Computed values

When the reaction SiH4(g) → SiH3* + H* (dissociative adsorption; SiH3 goes to the As atom and H to the Si atom) at the two atoms of one dimer (bare Si and bare As) on adsorbate-free Si(001)-(2×1) (A = 2.36 nm² per surface cell) is calculated with HSE06-D3(BJ)//r²SCAN+rVV10 (remark: r2SCAN+rVV10 missed its lab check on barriers; its electronic state is in doubt), the activation barrier relative to the adsorbed state is 0.33 eV, the transition state energy with respect to the isolated reactants is 0.25 eV, the reverse activation barrier E$_{a}$(rev) is 1.63 eV and the overall energy barrier (largest rise from any state to a later one) is 0.33 eV.

When orthorhombic Zr$_{3}$Cu$_{4}$Si$_{4}$ (Immm) (r²SCAN geometry, a < b < c setting) is calculated with PBEsol + Boltzmann transport with a constant relaxation time (remark: the same calculation in r2SCAN missed its lab check on Hall coefficients for a constant mean free path), the weak-field ordinary Hall coefficient at 295 K with the magnetic field along the a axis is -0.618 ×10⁻¹⁰ m³/C, the ordinary R$_{H}$ at 295 K (H ∥ b, low-field limit, negative if electron-like) is 4.04 ×10⁻¹⁰ m³/C, the initial slope dρ_H/dB of the ordinary Hall resistivity at 295 K for B ∥ c (negative if electron-like) is 7.99 ×10⁻¹⁰ m³/C and the direction-averaged ordinary low-field Hall coefficient R$_{H}$ at 295 K (negative for electrons) is 3.80 ×10⁻¹⁰ m³/C.

We ran r²SCAN+rVV10//rev-vdW-DF2 on the reaction Si(CH3)3(OC(CH3)(CHC(CH3)(O)))* → acac* + Si(CH3)3* on Mo(110) (acac: acetylacetonate) (remark: not checked against measurements) and found that its ΔE$_{r}$ (each adsorbed species calculated separately) is -0.70 eV.

We ran r2SCAN on an O atom (neighbours Ga at 1.85 Å (which has 2 O), Ga at 1.88 Å (5 O), Ga at 1.93 Å (5 O); 3.0 Å from the defect) at an O vacancy holding one H (charge 0; as H on metal; the missing O was bonded to 3 Ga; nearest metals Ga at 1.8 Å, Ga at 2.1 Å, Ga at 2.3 Å, Ga at 3.2 Å and Ga at 3.3 Å) in amorphous indium-gallium oxide (1:5 In:Ga) (remark: not checked against measurements; a learned potential made the glass; it may ionize in a larger cell; this form is never the stable one in HSE06) and found that its contact hyperfine parameter for O-17 is -71.0 MHz, its oxygen-17 principal hyperfine parameter A of smallest magnitude is -60.3 MHz, its intermediate-magnitude principal value of the ¹⁷O hyperfine tensor is -60.8 MHz and its largest-magnitude principal value of the ¹⁷O hyperfine tensor is -91.9 MHz.

When an O atom (bonded to 2 Ga and 1 Zn; 2.18 Å from the defect) at interstitial H (charge +1; as a hydroxyl; nearest metals Zn at 2.4 Å, In at 2.7 Å, Zn at 2.9 Å, Ga at 3.0 Å and Zn at 3.0 Å) in InGaZnO$_{4}$ quenched into the amorphous state at 3 K ps⁻¹ is calculated with r2SCAN (remark: such values missed their lab check; a learned potential made the glass; includes a lasting rearrangement of the glass), the ¹⁷O QCC (C_Q) is -4.62 MHz and the quadrupolar asymmetry is 0.86.

We ran r²SCAN+rVV10//rev-vdW-DF2 on the reaction Ti(C6H6)2(g) + 3 AlH3(N(CH3)3)(g) → Al3Ti(s) + C6H6(g) + 3 N(CH3)3(g) + 9/4 C2H4(g) + 3/2 CH4(g) (remark: this method missed its lab check, putting depositions too far uphill) and found that its electronic energy change of the reaction, ΔE is -2.82 eV, its free energy change of the reaction at 200 °C, 1 bar of each gas is -4.87 eV, its free energy change of the reaction at 300 °C, 1 bar of each gas is -5.40 eV and its free energy change of the reaction at 400 °C, 1 bar of each gas is -5.92 eV.

We ran HSE06 on Ni$_\text{B}$ in cubic boron arsenide (remark: less sure for a partly filled d or f shell; this method missed its lab check) and found that its E(+/0) - E$_{VBM}$ is 0.14 eV, its E$_{CBM}$ - E(+/0) is 1.69 eV, its E(0/−) - E$_{VBM}$ is 0.61 eV and its E$_{CBM}$ - E(0/−) is 1.21 eV.

When H2O adsorbed on a full inhibitor layer of benzotriazole (bound by benzotriazole + NH2* → C6H4N3* + NH3; 3.4 per nm²) on amorphous Si$_{3}$N$_{4}$ film surface with NH$_{2}$ and NH site densities of 4.3 and 4.3 nm⁻², respectively (lateral cell area 1.16 nm², under 10 Pa of gas) is calculated with transition-state theory on HSE06-D3(BJ)//r²SCAN+rVV10 (remark: r2SCAN+rVV10 missed its lab check on layers' densities and losses; one patch of a glass that a learned potential made; the slab has a lower form), the lg θ$_{eq}$ for molecular adsorption at 250 °C, with no reactions considered is -6.7.